DFT results

Compound & Space group & System & Theory & Work function [eV] \\
\hline
Sr₂Rh & - & film with its surfaces parallel to the (111) planes, thickness t ≈ 8 Å & MS-B86bl & 2.19 \\
Rh5Cu & C2/m & (110) surface, 10.2 Å film & DFT-HSE06 & 4.44 \\
ScAuAg & #129 & (100) face, film 5.3 angstroms in thickness & DFT-PBEsol & 3.92 \\
TaMn & Pm-3m & (110) surface, 10.7 Å film & optPBE-vdW & 4.80 \\